| Crystal | Case | Theory | Remark | Hf 4f7/2 BE shift from the substrate signal [eV] | Hf 4f7/2 BE shift from the substrate line (initial-state part only) [eV] | Final-state contribution to the Hf 4f7/2 core-level shift relative to the substrate peak [eV] |
|---|---|---|---|---|---|---|
| monoclinic HfO2(-111) hydroxylated to 2.3 bridged and 2.3 terminal OH groups/nm² | surface Hf atom (bonded to H and 6 O; 2.1 Å below the adsorbate-free surface's top heavy atom) beside intact adsorbed AlHMe2, at a coverage of 0.76/nm² | r2SCAN ΔSCF on r2SCAN+rVV10 geometries | its lab check passed, but had no case like this; a bond of the surface opens; less sure for a transition metal in a compound | -0.01 | -0.02 | 0.01 |